Computed values

HSE06 hybrid DFT predicts that F replacing O in monoclinic zirconium dioxide in P2₁/c, no. 14 (charge 0, spin 1/2, on the O site with 3 Zr at a mean 2.09 Å, about C1 symmetry, nucleus: Zr with 7 O at 2.08 to 2.27 Å, 3.25 Å from the atom with the most spin) (remark: hardly checked against measurements for such a metal; much of the isotropic part may be the PAW potential's error; the isotropic part is numerically unsure by about 3 MHz; the orbital term is left out, and may be large; the isotropic part lacks core polarization) has a smallest-magnitude principal value of the ⁹¹Zr hyperfine tensor of 15.5 MHz, an intermediate-magnitude principal value of the ⁹¹Zr hyperfine tensor of 31.8 MHz and a zirconium-91 principal hyperfine coupling (largest in magnitude) of 35.9 MHz.